At the vdW-DF-C09 level, Mg₂CoPN₄ [I4̄2m, #121] shows a net magnetic moment of 0.00 μB per atom.